Simulation summary

monoclinic HfO2(-111) hydroxylated to 2.3 bridged and 2.3 terminal OH groups/nm², surface Hf atom (bonded to 6 O, and to O of the adsorbate; 1.8 Å below the adsorbate-free surface's top heavy atom; one of 2 alike) beside the adsorbed product of the step OH* + CF3COOH → O2CCF3* + H2O, coverage 0.76 per nm² by HSE06 ΔSCF on r²SCAN+rVV10 geometries (remark: its lab check passed, but had no case like this; its calibration, in a metal, may not carry over; the product may have lower forms; less sure for a transition metal in a compound) → Hf 4f7/2 binding energy (referenced to the vacuum level of the adsorbate-free surface, calibrated to one measured line) 21.45 eV
(101) surface of α-cristobalite SiO2 with a single-silanol density of 4.9 nm⁻², Hf atom (in Cl2HfO; bonded to O and 2 Cl, and to 2 O of the surface) of the adsorbed product of the step O-HfCl3* + O → O-HfOCl2* + Cl (earlier: HfCl4 binds at O-H and loses Cl as HCl), coverage 0.61 per nm² by PBEsol ΔSCF on r²SCAN+rVV10 geometries (remark: its lab check passed, but had no case like this; its calibration, in a metal, may not carry over; the product may have lower forms; less sure, as electrons probably drifted into a level that the hole pulls down; less sure for a transition metal in a compound) → Hf 4f7/2 binding energy (referenced to the vacuum level of the adsorbate-free surface, calibrated to one measured line) 22.63 eV